Computed values

Calculations on cesium sodium holmium iodide (Cs2NaHoI6) in I4/m with r2SCAN+rVV10 yield an energy separation between the two highest valence bands of 0.00 eV. Calculations on HfTiCAs in P-6m2 with r²SCAN yield an average QTAIM atomic volume of Hf of 12.3 Å3, an average QTAIM atomic volume of Ti of 9.3 Å3, an average QTAIM atomic volume of C of 14.6 Å3 and an average QTAIM atomic volume of As of 22.2 Å3.